Calculated properties

thorium oxyselenide (P4/nmm, No. 129) by vdW-DF2 → heat of formation -3.13 eV per atom
cubic calcium titanium oxide by r2SCAN → heat of formation -3.38 eV per atom [observed: CaTiO3 (Pnma): formation enthalpy = -1660.6 kJ/mol (298 K)]
zinc phosphorus trisulfide (C2/m, No. 12) by PBE+D3 → heat of formation -0.45 eV per atom
cesium nitrate (P3_1, No. 144) by HSE06+D3 → heat of formation -1.08 eV per atom [observed: formation enthalpy = -505.8 kJ/mol (hexagonal, 298 K)]
cadmium chromium sulfide thiospinel by PBE+U → heat of formation -0.77 eV per atom
orthorhombic silver niobium oxide (Pbcm, No. 57) by optB86b-vdW → heat of formation -2.00 eV per atom
antifluorite Rb2O (Fm-3m) by revPBE → heat of formation -0.77 eV per atom [observed: formation enthalpy = -339 kJ/mol (298 K)]
SnGeS3 (P2_1/c, No. 14) by PBE0 → heat of formation -0.43 eV per atom
Na2In2GeSe6 (Cc) by SCAN → heat of formation -0.80 eV per atom
gallium(III) bromide (P2_1/c, No. 14) by PBE → heat of formation -0.83 eV per atom [observed: GaBr3 (phase not stated): formation enthalpy = -92.4 kcal/mol (298 K)]
Ni2ZrSn (Fm-3m, No. 225) by RPBE → heat of formation -0.47 eV per atom
wurtzite indium(III) nitride (P6_3mc, No. 186) by PET-OMATPES (a learned potential that was trained on r2SCAN), at its own relaxed structure and not DFT's → heat of formation -0.08 eV per atom [observed: formation enthalpy = -4.2 kcal/mol (298 K)]
akimotoite (MgSiO3) (R-3) by r2SCAN+D3 → heat of formation -3.02 eV per atom [observed: formation enthalpy = -1486.6 kJ/mol (ilmenite, 298.15 K)]
antifluorite magnesium stannide by BLYP → heat of formation -0.26 eV per atom [observed: formation enthalpy = -76.57 kJ/mol]
manganese metasilicate (P2_1/c, No. 14) by LAK → heat of formation -2.66 eV per atom [observed: MnSiO3 (rhodonite, P-1): formation enthalpy = -2.734 eV/atom (298.15 K)]
Tl2TeBr6 (P4/mnc) by r2SCAN+D3 (remark: D3 may have made this false) → heat of formation -0.70 eV per atom